DFT results

A surface Hf atom (bonded to 6 O, and to N of the adsorbate; 1.4 Å below the adsorbate-free surface's top heavy atom; one of 2 alike) beside reacted W(NtBu)2(NMe2)2 (turned into C12H31N4OW (with OH from the slab, on Hf and O)) on hydroxylated m-HfO$_{2}$($\bar{1}$11) with terminal and bridging OH coverages of 2.3 and 2.3 nm⁻² (adsorption density 0.57 nm⁻²) was studied in PBEsol ΔSCF on r2SCAN+rVV10 geometries (remark: its lab check passed, but had no case like this; other products may be lower; less sure for a transition metal in a compound), where its hafnium 4f7/2 core-electron binding energy shift (ΔCEBE) from the same level in the substrate equals 0.05 eV.